{"compound": "NaScOsH6", "space_group": "F-43m", "method": "DFT-PBEsol", "B_0 [GPa]": 80}
{"compound": "CuAlSe2", "space_group": "R3m", "method": "HSE06+D3(BJ)", "remark": "doubtful: it includes the strain energy of another functional's geometry", "ΔH_f [eV atom⁻¹]": -0.64}
{"compound": "BaSrNb2O6", "space_group": "Fm-3m", "system": "at 7.5 GPa", "method": "r2SCAN+SOC", "electronic density of states near the Fermi level (within about 0.2 eV) [states/eV per atom]": 0.232}
{"compound": "Hf2TiCN", "space_group": "R3m", "method": "DFT (r2SCAN)", "crystal density [g cm⁻³]": 10.59, "average nearest-neighbor distance [Å]": 2.205, "a-axis lattice constant [Å]": 3.202, "unit cell dimension c [Å]": 22.84, "⟨d⟩ from the Ti site to its 3 NNs [Å]": 2.134}